Ba3Ca4 intermetallic (I4/mmm, no. 139), (001)-oriented surface, 15.5 Å thick film / PBEsol / D(E) averaged from about 0.2 eV below to about 0.2 eV above E_F 1.624 states/eV per atom
ruthenium iridium oxide RuIrO4 (I4_1md, no. 109), (100)-oriented surface, 9.5 Å thick film / r²SCAN+rVV10 / D(E) averaged from about 0.2 eV below to about 0.2 eV above E_F 0.589 states/eV per atom
LaRuSn3 (I4mm), (100) surface, 7.1 Å film / PBEsol / D(E) averaged from about 0.2 eV below to about 0.2 eV above E_F 0.733 states/eV per atom
RhPt2Ga2 (P-3m1), (10-11) surface, 8.8 Å film / HSE12 / D(E) averaged from about 0.2 eV below to about 0.2 eV above E_F 0.274 states/eV per atom
Ca2MgRh3, (10-10) film, about 10 Å thick (on the ordered crystal's own axes), with Ba for the outermost Ca / HISS / D(E) averaged from about 0.2 eV below to about 0.2 eV above E_F 0.469 states/eV per atom
FeRh2Co intermetallic (I-4m2, no. 119), (100)-oriented surface, 7.3 Å thick film / r²SCAN / D(E) averaged from about 0.2 eV below to about 0.2 eV above E_F 0.985 states/eV per atom / spin polarization ratio near the Fermi energy -31.68 % / maximum atom-resolved spin moment 3.282 μB
Fe5Sn intermetallic (P-3m1, no. 164), (10-10)-oriented surface, 14.2 Å thick film / PBEsol / D(E) averaged from about 0.2 eV below to about 0.2 eV above E_F 0.831 states/eV per atom / spin polarization ratio near the Fermi energy -31.95 % / maximum atom-resolved spin moment 2.533 μB
ThAsS(100) slab (P4/nmm, no. 129), 4.0 Å thick film / r²SCAN+SOC / D(E) averaged from about 0.2 eV below to about 0.2 eV above E_F 0.575 states/eV per atom
calcium (Ca), (0001) slab, ≈13-Å-thick layer / LDA / D(E) averaged from about 0.2 eV below to about 0.2 eV above E_F 1.532 states/eV per atom
L12 ZrPt3(111) slab (Pm-3m, no. 221), 9.2 Å thick film / r²SCAN (remark: doubtful) / D(E) averaged from about 0.2 eV below to about 0.2 eV above E_F 0.475 states/eV per atom
tin telluride SnTe5, (100) slab, ≈11-Å-thick layer / r²SCAN (remark: doubtful) / D(E) averaged from about 0.2 eV below to about 0.2 eV above E_F 0.472 states/eV per atom
uranium iron silicide UFe2Si2 (I4/mmm, no. 139), (100)-oriented surface, 7.8 Å thick film / LDA (remark: doubtful) / D(E) averaged from about 0.2 eV below to about 0.2 eV above E_F 1.435 states/eV per atom / spin polarization ratio near the Fermi energy 39.31 % / maximum atom-resolved spin moment 1.342 μB
CrIr2Rh intermetallic (Ama2, no. 40), (010)-oriented surface, 9.3 Å thick film / r²SCAN / D(E) averaged from about 0.2 eV below to about 0.2 eV above E_F 1.075 states/eV per atom / spin polarization ratio near the Fermi energy 33.47 % / maximum atom-resolved spin moment 2.953 μB
EuHg intermetallic (Pm-3m, no. 221), (110)-oriented surface, 13.4 Å thick film / HSE06 (remark: doubtful) / D(E) averaged from about 0.2 eV below to about 0.2 eV above E_F 0.615 states/eV per atom
Hf2Zn2Ga (Cmmm), (110) surface, 8.0 Å film / SCAN+rVV10 / D(E) averaged from about 0.2 eV below to about 0.2 eV above E_F 0.811 states/eV per atom
MgAg2Zn (Fm-3m), (110) surface, 4.5 Å film / r²SCAN+SOC (remark: doubtful) / D(E) averaged from about 0.2 eV below to about 0.2 eV above E_F 0.470 states/eV per atom